First-principles data

GGA-PBEsol predicts that AlNbO₄ (F-43m) has a compression modulus of 95 GPa. GGA-PBEsol predicts that BaIn₂PbO₆ (R-3) has a compression modulus of 84 GPa. GGA-PBEsol predicts that Ca₄NPTe (Cmcm) has a compression modulus of 56 GPa. PET-MAD-S 1.6 (machine-learned potential) predicts that In₃Ga₃As₄Sb₂ (P3m1) has a compression modulus of 54 GPa. GGA-PBEsol gives HfSiGe₂O₈ (Cmmm) a compression modulus of 236 GPa. GFN1-xTB (tight binding) gives Ga₃Al₂P₄Sb (R3m) a compression modulus of 67 GPa. optB88-vdW predicts that Ti₂Rh₂AsP (P-4m2) has a compression modulus of 161 GPa. GGA-PBEsol gives YRhGe3 (I4mm) a compression modulus of 112 GPa. PET-OMat-S (machine-learned potential) predicts that Mg₂IrAl₃ (P6₃/mmc) has a compression modulus of 100 GPa. HSE predicts that TiTa₂SiC₄ (P3m1) has a compression modulus of 209 GPa. PET-OMat-S (machine-learned potential) gives Ag₅SnSb (P4/mmm) (remark: doubtful: it relaxed to a cell whose proportions differ from the given one's by over 8%) a compression modulus of 68 GPa. GGA-PBEsol gives TiNi₂As₂ (P-3m1) a compression modulus of 140 GPa. GGA-PBEsol gives Co2AlGa2 (P-3m1) a compression modulus of 154 GPa. GGA-PBEsol gives CaHAs (Pnma) a compression modulus of 43 GPa. GGA-PBEsol gives FrRuF6 (R-3) a compression modulus of 8 GPa. GGA-PBEsol gives Sr2Ni2In3Sn3 (C2) a compression modulus of 62 GPa. PET-OMAD-S (machine-learned potential) gives ZrNb₃CN₃ (Amm2) a compression modulus of 266 GPa. BEEF-vdW predicts that BiSbIn₂O₆ (R3) has a compression modulus of 48 GPa. DFT-LDA gives MgTiIrTl (F-43m) a compression modulus of 154 GPa. GGA-PBEsol predicts that BeCdZn2Te4 (R3m) has a compression modulus of 49 GPa. EAM (force field) gives CoPt₂Cu (P4/mmm) a compression modulus of 214 GPa. SevenNet-l3i5 (machine-learned potential) predicts that ScGa₂AlN₄ (Pmm2) has a compression modulus of 163 GPa. MACE-MPA-0 (machine-learned potential) predicts that Pd2Pt2Al (C2/m) has a compression modulus of 190 GPa. HSE gives Ta₂Nb₂CN (P3m1) a compression modulus of 272 GPa.